## hexagonal BLuSi in P-6m2
PBEsol results
shear modulus: 118 GPa
Young's modulus: 279 GPa

## Sc3SbSe2 in C2/c
PBEsol results
shear modulus: 45 GPa
Young's modulus: 114 GPa

## monoclinic As4Li7V in C2/c
r²SCAN results
shear modulus: 30 GPa
Young's modulus: 72 GPa

## orthorhombic BiZr in Cmcm
r²SCAN results
shear modulus: 53 GPa
Young's modulus: 132 GPa

## trigonal Cd7Dy2 in P-3m1
r²SCAN results
shear modulus: 19 GPa
Young's modulus: 52 GPa

## orthorhombic BaO4Yb2 in Pnma
r²SCAN results
shear modulus: 66 GPa
Young's modulus: 170 GPa

## La2Cu5Zn12 in R-3m
r²SCAN+rVV10 results
shear modulus: 52 GPa
Young's modulus: 133 GPa

## cubic Cu3Ga4NdO12 in Im-3
r²SCAN+U results
shear modulus: 116 GPa
Young's modulus: 295 GPa

## orthorhombic LaN5Si3 in P2_12_12_1
r²SCAN results
shear modulus: 102 GPa
Young's modulus: 257 GPa
measured: Young's modulus = 246 GPa (ceramic)

## orthorhombic In3O2Sr7 in Cmmm
r²SCAN results
shear modulus: 27 GPa
Young's modulus: 67 GPa

## orthorhombic CuIn12O28V3 in Imm2
r²SCAN results
shear modulus: 75 GPa
Young's modulus: 195 GPa

## orthorhombic DyMgRbSe3 in Cmcm
r²SCAN results
shear modulus: 14 GPa
Young's modulus: 35 GPa